Calculated properties

In3Se4S (space group Cm) / RPBE (remark: on (001)) / potential of zero charge (RPBE): 0.51 V / areal double-layer capacitance Cdl from DFT-RPBE: 9.4 μF/cm²
Sn2O2Br (space group No. 139), face: (0 0 1) / RPBE (remark: on (001)) / potential of zero charge (RPBE): 0.32 V / areal double-layer capacitance Cdl from DFT-RPBE: 14.1 μF/cm²
Pd-Cd compound Pd2Cd3 (space group No. 71) / RPBE (remark: on (001)) / potential of zero charge (RPBE): -1.46 V / areal double-layer capacitance Cdl from DFT-RPBE: 18.8 μF/cm²
silver bismuth telluride (AgBi2Te4) (space group No. 166) / RPBE (remark: on (0001)) / potential of zero charge (RPBE): 0.35 V / areal double-layer capacitance Cdl from DFT-RPBE: 13.4 μF/cm²
indium tin sulfide (InSn2S6) (space group No. 164) / RPBE (remark: on (0001)) / potential of zero charge (RPBE): 1.50 V / areal double-layer capacitance Cdl from DFT-RPBE: 8.4 μF/cm²
Cs-Pt-Ga compound CsPt3Ga4 (space group No. 123) / RPBE (remark: on (001)) / potential of zero charge (RPBE): -2.17 V / areal double-layer capacitance Cdl from DFT-RPBE: 12.0 μF/cm²